Computed values

## FGaO (Pmmn, no. 59)
r2SCAN+rVV10 results
centre-to-centre layer separation in the crystal: 5.65 angstrom
nearest atom-pair distance across the interlayer gap: 2.80 angstrom

## AgS4 (C2/m, no. 12)
r2SCAN+rVV10 results
centre-to-centre layer separation in the crystal: 3.80 angstrom
nearest atom-pair distance across the interlayer gap: 3.20 angstrom

## NiRhSe4 (P2/m, no. 10)
r2SCAN+rVV10 results
centre-to-centre layer separation in the crystal: 4.98 angstrom
nearest atom-pair distance across the interlayer gap: 3.15 angstrom

## Au2Ba8Ir (C2/m, no. 12)
r2SCAN+rVV10 results
centre-to-centre layer separation in the crystal: 7.86 angstrom
nearest atom-pair distance across the interlayer gap: 4.62 angstrom

## Ba4CuPt (P2/m, no. 10)
r2SCAN+rVV10 results
centre-to-centre layer separation in the crystal: 7.29 angstrom
nearest atom-pair distance across the interlayer gap: 4.60 angstrom

## CuSr3 (Cmcm, no. 63)
r2SCAN+rVV10 results
centre-to-centre layer separation in the crystal: 7.06 angstrom
nearest atom-pair distance across the interlayer gap: 4.34 angstrom

## AgTe5 (Cmcm, no. 63)
r2SCAN+rVV10 results
centre-to-centre layer separation in the crystal: 6.73 angstrom
nearest atom-pair distance across the interlayer gap: 3.27 angstrom

## IrSr3 (Cmcm, no. 63)
r2SCAN+rVV10 results
centre-to-centre layer separation in the crystal: 6.85 angstrom
nearest atom-pair distance across the interlayer gap: 4.32 angstrom